Calculations on a (111)-oriented surface of nickel (Ni) (film 6.0 angstroms in thickness) with DFT-PBEsol yield a density of states within about 0.2 eV of the Fermi energy of 1.858 states/eV per atom, a spin polarization ratio near the Fermi energy of -82.45 % and a largest on-site spin moment of 0.733 Bohr magnetons. With DFT-PBE, we obtain for a (11-20)-oriented surface of CoPtSi4 (R-3m, #166) (film 7.8 angstroms in thickness) a density of states within about 0.2 eV of the Fermi energy of 0.422 states/eV per atom. With DFT (LDA), we obtain for a sheet of manganese phosphorus triselenide (MnPSe3) (R-3, #148) (thickness of 2 layers) (remark: not the ground state) a density of states within about 0.2 eV of the Fermi energy of 0.444 states/eV per atom, a spin polarization ratio near the Fermi energy of 59.71 % and a largest on-site spin moment of 3.851 Bohr magnetons. Calculations on a (100) film of NiPd (thickness ≈ 13 Å, indexed as {111} in the underlying cubic cell) with LDA (VWN) yield a density of states within about 0.2 eV of the Fermi energy of 1.687 states/eV per atom, a spin polarization ratio near the Fermi energy of -75.37 % and a largest on-site spin moment of 0.844 Bohr magnetons.